* W3S2Se2Te2 (P3m1): GW (G0W0 from HSE06) (remark: doubtful: the step to a band edge, which was taken from another method's bands, may not hold here) calculated smallest direct gap 2.133 eV